Compound, Symmetry, Case, Method, Remark, Result
monoclinic ordered GeS0.5Te0.5, No. 8, -, PBEsol, -, average distance between Te and its 6 nearest neighbours 2.936 Å
monoclinic Na2Sb2S3Te, No. 8, -, LDA, doubtful, frequency of the highest optical mode at Γ in the computed cell 239.3 cm⁻¹
orthorhombic Rb2Li2SeS, No. 25, superlattice period 3 + 3, PET-OMat-S (machine-learned potential), -, arithmetic mean of the Voigt and Reuss shear moduli 14.62 GPa; Young's modulus (Voigt–Reuss–Hill average) 35.89 GPa; Poisson's ratio νH in the Hill approximation 0.227; longitudinal sound velocity vl (polycrystalline) 3.605 km s⁻¹; polycrystalline shear wave velocity 2.143 km s⁻¹; Debye characteristic temperature from elastic data 239.3 K
tetragonal FeMo, No. 123, superlattice period 3 + 3, PBE, -, electronic density of states near the Fermi level (within about 0.4 eV) 0.818 states/eV per atom; spin polarisation in the vicinity of the Fermi level -7.05 %; maximum site-projected spin moment 2.566 Bohr magnetons; polarization-averaged intraband plasma energy 4.999 eV; in-plane Drude plasma frequency 5.012 eV; Drude ħω_p (c-axis component) 4.974 eV
CrPCl, -, sheet, LDA, -, magnetic moment per atom 0.67 μB per atom
orthorhombic FeCoNi2B4, No. 25, superlattice period 1 + 1, LDA, -, formation energy per atom -0.42 eV per atom
InTe, -, sheet, r2SCAN, -, E_vac − E_CBM 3.73 eV
WSe2, -, "sheet, two monolayers stacked with a 180° twist, selenium above tungsten", HSE06, -, calculated energy band gap 1.92 eV